* bare θ-TaN(0001), Ta-terminated, etch step CH3F(g) → CH3 (on 3 Ta) + F (on 3 Ta) (CH3F breaking its C-F bond), 0.89 nm² surface cell: r2SCAN+rVV10 (remark: a structure isn't fully relaxed; the surface is metastable, as it has a lower form) Bader charge of the reacting Ta atom at the transition state 0.89 e, Bader charge of the reacting C atom at the transition state 0.16 e, Bader charge of the reacting F atom at the transition state -0.73 e
* (101) face of α-cristobalite (SiO2) bearing 4.9 single silanols (≡Si–OH) per square nanometre, reaction O-Ta(NMe2)4* → O-Ta(NMe2)2(NMeCH2)* + HNMe2 (hydrogen transfer between ligands; following O-H* + Ta(NMe2)5 → O-Ta(NMe2)4* + HNMe2; the grafted Ta is bonded to one O of the surface), 1.63 nm² supercell: r2SCAN+rVV10 (remark: charges from the smooth valence density) Bader charge of the reacting Ta atom at the transition state 2.61 e, Bader charge of the reacting C atom at the transition state 0.05 e, Bader charge of the reacting H atom at the transition state 0.32 e, Bader charge of the reacting N atom at the transition state -1.26 e